Ga2SeS [Imm2], sheet, 1 layer by r2SCAN → conduction band minimum below the vacuum level 3.53 eV
Ta5Te2, sheet by PBEsol → electron work function 3.79 eV
Zr5S4 [I4/m] by MACE-MPA-0 (machine-learned potential) → Hill-averaged shear modulus GH 35.06 GPa, E_Hill 92.55 GPa, stiffness matrix element C11 109.4 GPa, stiffness matrix element C12 76.75 GPa, stiffness matrix element C13 57.61 GPa, stiffness matrix element C33 175.6 GPa
Sc5SeS5 [C2/m], (100) surface, 5.5 Å film by LDA → electron work function 3.77 eV
monoclinic TiAl6 [No. 12], neutral missing Ti atom, 56-atom cell by PBEsol → density of states within about 0.4 eV of the Fermi energy 0.605 states/eV per atom
orthorhombic GeSiCSn [No. 26], Ga-for-Si substitution, 1 in 8 by HSE06 → ΔE_sub 0.57 eV
hexagonal Pd6InBi2(10-10) [No. 189], 19.5 Å film by HSE12s → density of states within about 0.2 eV of the Fermi energy 0.251 states/eV per atom
ScAlN2 [P4/nmm], (110) surface, 10.8 Å film by HSE06 → specific surface energy 1.02 J m⁻²
trigonal Hg2ZnSe3(11-20) [No. 156], 10.5 Å film by PBEsol+D3(BJ) (remark: doubtful: it includes the strain energy of another functional's geometry) → specific surface energy 0.49 J m⁻²
Po [Pm-3m] by r²SCAN+D3(BJ) → density of states within about 0.2 eV of the Fermi energy 0.557 states/eV per atom, mean Fermi velocity ⟨vF⟩ 16.96 10⁵ m/s
hexagonal Ti3Co2Au3 [No. 189] by LDA (remark: doubtful: it includes the strain energy of another functional's geometry) → formation energy per atom -0.48 eV atom⁻¹
CaIrSn, (100) film, about 11 Å thick (on the ordered crystal's own axes) by rMS-RPBEl → electron work function 3.23 eV
tetragonal Y5Au4Al(101) [No. 123], 13.9 Å film by r2SCAN → density of states within about 0.2 eV of the Fermi energy 0.666 states/eV per atom
GaAl4P4As [I-4], neutral Ga-on-P antisite, 40-atom cell by r2SCAN → total spin moment per cell 2 Bohr magnetons, highest spin moment of any atom 0.291 Bohr magnetons
rhombohedral Al7As5Sb2 [No. 160], neutral missing As atom (site 3 of 5), 42-atom cell, from the pure elements by PBEsol → formation energy E_f 3.92 eV
monoclinic SrCoGe2O6 [No. 15] by PET-OMat-S (machine-learned potential) (remark: without LO-TO splitting) → highest Γ-point phonon frequency 771 cm-1
hexagonal WMoRu3Co3 [No. 187], Ni-for-Ru substitution, 1 in 9 by r2SCAN → density of states within about 0.4 eV of the Fermi energy 0.789 states/eV per atom
trigonal Hf2TiV2Se10 [No. 164], neutral interstitial Li atom, 45-atom cell by LDA → density of states within about 0.4 eV of the Fermi energy 0.557 states/eV per atom, spin polarization near the Fermi level 43.30 %, total spin moment per cell 6.657 Bohr magnetons, highest spin moment of any atom 1.203 Bohr magnetons
orthorhombic Na5MoNO4 [No. 63], Ge-for-N substitution, 1 in 4 by r2SCAN → ΔE_sub 3.22 eV
cubic Cu4Cd3SnBi4 [No. 215] by PBEsol → average volume per atom 22.5 A^3/atom
cubic Ir7Ga [No. 225], neutral missing Ga atom, 32-atom cell by optB88-vdW (remark: doubtful) → density of states within about 0.4 eV of the Fermi energy 0.849 states/eV per atom
HfZrRe4 [P63mc] by PBEsol → calculated energy band gap 0.00 eV
orthorhombic Ca3Zn [No. 63], neutral interstitial B atom, 24-atom cell by r2SCAN → density of states within about 0.4 eV of the Fermi energy 0.894 states/eV per atom
monoclinic Cd2HgSeTe2 [No. 8], neutral missing Cd atom (next to 2 Se and 2 Te), 36-atom cell, from the pure elements by PBEsol+D3 (remark: doubtful: it includes the strain energy of another functional's geometry) → formation energy E_f 2.60 eV
rhombohedral BaPt2In [No. 166] by SevenNet-0 (machine-learned potential) → stiffness matrix element C44 13.24 GPa, Poisson's ratio νH in the Hill approximation 0.351, polycrystalline longitudinal elastic wave velocity vl 3.138 km s⁻¹, transverse elastic wave velocity in the polycrystal 1.504 km s⁻¹, Debye temperature from elastic wave velocities 169.8 K
monoclinic InAlGa2As2Sb2 [No. 8] by HSE06 → electron band mass 0.07 mₑ
tetragonal BaPt4B4(001) [No. 87], 7.0 Å film by HISS → calculated energy band gap 0.00 eV
orthorhombic SrNbNO2 [No. 46], Ge-for-N substitution, 1 in 6 by r2SCAN (remark: doubtful) → total spin moment per cell 0.500 Bohr magnetons, highest spin moment of any atom 0.134 Bohr magnetons
monoclinic La2PdIn2(110) [No. 12], 11.2 Å film by PBEsol → specific surface energy 0.98 J m⁻²
rhombohedral In3GaAsSb3(11-20) [No. 160], 11.2 Å film by PBEsol → calculated minimum vertical band gap 0.482 eV
hexagonal SrIn2N2 [No. 194], neutral missing In atom, 40-atom cell, from the pure elements by PBEsol → formation energy E_f 4.32 eV
orthorhombic Al5Sb3Se3 [No. 25] by r2SCAN → electron band mass 0.25 mₑ